Task: estimate the SevenNet-0 (machine-learned potential) result for the lanthanum yttrium lutetium oxide La2YLuO6 (space group Pm).
Answer: formation energy -3.50 eV per atom

Task: estimate the DFT (PBEsol) result for tetragonal zirconium oxide (+1% uniaxial deformation along [110]).
Answer: static dielectric constant 55.9
In experiments on unstrained ZrO2 (tetragonal, P42/nmc), the static permittivity is 26 (ceramic, 298 K, at 100 kHz).